Computed values

Calculations on atomic N on α-cristobalite SiO2(101), OCH3 coverage 4.9 nm⁻² (coverage of 0.61 nm⁻²) with r2SCAN+rVV10 (remark: at best metastable, as a reacted form is lower in r2SCAN+rVV10) yield a shortest non-bonded adsorbate N to surface H distance of 2.55 Å. With r2SCAN+rVV10, we obtain for NO on Si(110) terminated by one H atom per surface Si atom (molecular adsorption, coverage 0.80 nm⁻²) (remark: at best metastable, as a reacted form is lower in r2SCAN+rVV10) a shortest non-bonded adsorbate N to surface H distance of 2.63 Å and a largest N-O bond length change upon adsorption of 0.001 Å.